We ran PBEsol on B2 CoBe (110) (d_slab = 7.3 Å) and found that its density of states within about 0.2 eV of the Fermi level is 1.038 states/eV per atom, its spin polarisation near the Fermi level is -59.52 % and its largest spin moment on one atom is 1.041 μB.
We ran r2SCAN on AlZnIr4B4 (C2/m) and found that its density of states within about 0.2 eV of the Fermi level is 0.195 states/eV per atom.
When SnIn4 (C2/m) is calculated with PW91, the density of states within about 0.2 eV of the Fermi level is 0.455 states/eV per atom.
When InAg (11-20) (P-6m2) (d_slab = 9.5 Å) is calculated with LDA (remark: doubtful), the density of states within about 0.2 eV of the Fermi level is 0.323 states/eV per atom.
We ran PBE on MoTi2Si6 (001) (C222) (d_slab = 19.6 Å) and found that its density of states within about 0.2 eV of the Fermi level is 0.497 states/eV per atom.
We ran LDA on the (001) surface of ScGe (Cmcm) (11.2 Å film) and found that its density of states within about 0.2 eV of the Fermi level is 0.556 states/eV per atom.
When HfNb2TaC3 (11-20) (R3m) (d_slab = 7.9 Å) is calculated with PBE, the density of states within about 0.2 eV of the Fermi level is 0.592 states/eV per atom.
We ran PBEsol on the (11-20) surface of hcp Al (P63/mmc) (8.5 Å film) (remark: doubtful) and found that its density of states within about 0.2 eV of the Fermi level is 0.417 states/eV per atom.